{"formula": "ZnHg₂Se₃", "sg": "C2, no. 5", "xc": "DFT (PBE)", "directionally averaged hole effective mass (harmonic mean) [m_0]": 1.059, "Hill-averaged shear modulus GH [GPa]": 9.02, "polycrystalline Young's modulus (Hill) [GPa]": 22.51, "Poisson's ratio νH in the Hill approximation": 0.247, "longitudinal acoustic velocity (polycrystalline average) [km/s]": 1.940}
{"formula": "ilmenite-type SnZnO₃", "sg": "R-3, no. 148", "case": "+3% equibiaxial strain in (0001)", "xc": "DFT-LDA", "directionally averaged hole effective mass (harmonic mean) [m_0]": 2.505}
{"formula": "SiO₂", "sg": "I4₁/amd, no. 141", "xc": "SCAN", "directionally averaged hole effective mass (harmonic mean) [m_0]": 2.417}
{"formula": "GeSi₁₁", "sg": "Pmm2, no. 25", "xc": "DFT-LDA", "directionally averaged hole effective mass (harmonic mean) [m_0]": 0.211}
{"formula": "Ga₂Sc₂YN₅", "sg": "R-3m, no. 166", "xc": "DFT (PBE)", "directionally averaged hole effective mass (harmonic mean) [m_0]": 0.634}
{"formula": "SnPbCs₂I₆", "sg": "P4/m, no. 83", "case": "at 2 gigapascals", "xc": "DFT-LDA", "remark": "doubtful: the gap is so narrow that the bands may be inverted", "directionally averaged hole effective mass (harmonic mean) [m_0]": 0.059}
{"formula": "AlLiO₂", "sg": "P4₁2₁2, no. 92", "case": "-1.6% equibiaxial strain in (001)", "xc": "DFT (PBE)", "directionally averaged hole effective mass (harmonic mean) [m_0]": 2.442, "strain energy Es [meV per atom]": 2.166, "average in-plane stress (tensile positive) [GPa]": -1.991}
{"formula": "GeTi3O8", "sg": "C2", "xc": "DFT (PBEsol)", "remark": "doubtful", "directionally averaged hole effective mass (harmonic mean) [m_0]": 1.595}
{"formula": "Mo2SSe2Te", "sg": "Pm", "xc": "r2SCAN+D3(BJ)", "directionally averaged hole effective mass (harmonic mean) [m_0]": 1.027}
{"formula": "ordered Hf₀.₂₅Ti₀.₇₅O₂", "sg": "C2/m, no. 12", "xc": "DFT (PBEsol)", "directionally averaged hole effective mass (harmonic mean) [m_0]": 2.582}
{"formula": "Pb2HfTiO6", "sg": "P4mm", "xc": "r2SCAN meta-GGA", "directionally averaged hole effective mass (harmonic mean) [m_0]": 0.551, "total energy with respect to the P4/mmm structure [meV per atom]": -34.13}
{"formula": "ordered MoSe₀.₂₅Te₁.₇₅", "sg": "P3m1, no. 156", "case": "uniaxial [1-100] strain of +1%, laterally clamped", "xc": "DFT (PBEsol)", "directionally averaged hole effective mass (harmonic mean) [m_0]": 1.446}
{"formula": "Sr₂BaSb₂", "sg": "Cmc2₁, no. 36", "xc": "DFT (PBEsol)", "remark": "doubtful: the gap is so narrow that the bands may be inverted", "directionally averaged hole effective mass (harmonic mean) [m_0]": 0.258}
{"formula": "ferroelectric orthorhombic HfO₂", "case": "+1.6% equibiaxial strain in (010)", "xc": "DFT (PBEsol)", "directionally averaged hole effective mass (harmonic mean) [m_0]": 2.239, "strain energy Es [meV per atom]": 6.731, "average in-plane stress (tensile positive) [GPa]": 6.299}
{"formula": "ordered Zr₀.₅Ti₀.₅O₂", "sg": "P-4m2, no. 115", "case": "at 10 gigapascals", "xc": "DFT-LDA", "remark": "doubtful", "directionally averaged hole effective mass (harmonic mean) [m_0]": 1.288}
{"formula": "CdSeO4", "sg": "Cmcm", "case": "+2.25% uniaxial strain along [100]", "xc": "PBE+D3", "directionally averaged hole effective mass (harmonic mean) [m_0]": 1.753}